With r2SCAN ΔSCF on r2SCAN+rVV10 geometries, we obtain for a Co atom (in C6H5CoO; bonded to 6 C, and to 2 Pd of the surface) of the adsorbed product of the step CoCp(CO)2 → Co(C5H5)(CO)* + CO* on clean Pd(111) (coverage 0.95 per nm²) (remark: its lab check passed, but had no case like this; may be in another magnetic state; its calibration, in a metal, may not carry over; the product may have lower forms; less sure for a transition metal in a compound) a core-level Co 2p3/2 binding energy (from the Fermi level, calibrated to one measured line) of 778.52 eV.